{"formula": "SnGaIr2Sr", "sg": "P4/nmm", "xc": "DFT (PBEsol)", "density of states within about 0.4 eV of the Fermi level [states/eV per atom]": 0.440}
{"formula": "AlB2-type MgB2", "sg": "P6/mmm", "case": "As substituting for Mg, 1 in 18", "xc": "r2SCAN+SOC", "density of states within about 0.4 eV of the Fermi level [states/eV per atom]": 0.208}
{"formula": "ZnNi6Ti", "sg": "P4/mmm", "case": "Fe_Ni defect (site 2 of 2), sublattice concentration 1/24", "xc": "DFT (r2SCAN)", "lattice constant a [Å]": 5.039, "lattice constant c [Å]": 3.548, "mean distance from the doped site to its 12 nearest neighbours [Å]": 2.528, "change in volume per atom [%]": 0.589}
{"formula": "Sn2BeMgAs4", "sg": "I-4", "xc": "PBE0", "volume [Å³/atom]": 25}
{"formula": "orthorhombic BaSiO3", "case": "Se_O defect (site 2 of 3), sublattice concentration 1/24", "xc": "SCAN+rVV10", "remark": "doubtful: it includes the strain energy of another functional's geometry", "substitution energy [eV]": 4.0}
{"formula": "V2PdAgS4", "sg": "P-3m1", "xc": "hybrid DFT (HSE06)", "density of states within about 0.2 eV of the Fermi level [states/eV per atom]": 0.213}
{"formula": "GaAl5AsP5", "sg": "R3", "xc": "DFT (PBEsol)", "remark": "doubtful", "mean electron effective mass [m_e]": 0.32}
{"formula": "TiSiC2", "sg": "P-4m2", "case": "N_C defect, sublattice concentration 1/16", "xc": "r2SCAN+rVV10", "calculated widest gap near the Fermi level [eV]": 0.825, "calculated gap between filled and empty levels [eV]": 0.000}
{"formula": "Rh2MoZr3", "sg": "P-3m1", "case": "Pd_Rh defect (site 1 of 3), sublattice concentration 1/12", "xc": "DFT (PBEsol)", "density of states within about 0.4 eV of the Fermi level [states/eV per atom]": 0.603}
{"formula": "Mg3SSe2", "sg": "Cc", "case": "Cl_S defect, sublattice concentration 1/6", "xc": "hybrid DFT (HSE06)", "calculated widest gap near the Fermi level [eV]": 3.644, "calculated gap between filled and empty levels [eV]": 0.000}
{"formula": "Y2CBr2", "sg": "R-3m", "case": "Si substituting for C, 1 in 7", "xc": "HSE12", "calculated widest gap near the Fermi level [eV]": 1.485, "calculated gap between filled and empty levels [eV]": 1.485}
{"formula": "ordered V2Ge0.5Si0.5N", "sg": "P-6m2", "case": "Ga_Ge defect, sublattice concentration 1/4", "xc": "TM", "remark": "doubtful: the cell isn't fully relaxed", "density of states within about 0.4 eV of the Fermi level [states/eV per atom]": 0.780}